Compound; Symmetry; System; Theory; Remark; Mean atomic volume [A^3/atom]
Hf1 S1 Se1; P3m1, No. 156; +0.5% (0001) biaxial strain; PBE+D3(BJ); -; 23.0
IrNi7Si8; Cm; at 6 GPa; PW91; -; 12.3
Pb1 Zn1; P-6m2, No. 187; -; revTPSS; -; 22.8
Co4 Pd1 Pt1; R-3m, No. 166; -; DFT (PBE); doubtful; 13.9
Cd3 Pb1 S4; R3m, No. 160; -; MACE-MPA-0 (machine-learned potential); -; 28.4
Gd2PtB10; Pbam; -; PBE+U; -; 10.5
ordered Ga0.875Al0.125P0.25As0.75; R3, No. 146; -; PET-OMAD-S (machine-learned potential); -; 20.2
N3 Nb1 Ta1 Zr1; C2, No. 5; -; DFT (PBE); -; 11.2